Q: What does GGA-PBE give for ordered Ga0.2Al0.8N (100) (space group C2/m, no. 12) (16.8 Å thick layer)?
A: The surface energy γ is 3.8 J m-2.

Task: estimate the LDA result for Heusler Co2SnV (110) (8.4 Å thick layer) (remark: doubtful: it includes the strain energy of another functional's geometry).
Answer: surface energy γ 1.6 J m-2

Q: What does MEAM (force field) give for the (001) surface of MoPt2-type VPt2 (space group Immm) (16.9 Å film)?
A: The surface energy γ is 2.9 J m-2.

Task: estimate the SevenNet-0 (machine-learned potential) result for ordered AlAs0.25Sb0.75 (010) (space group Cm, no. 8) (8.6 Å thick layer).
Answer: surface energy γ 0.4 J m-2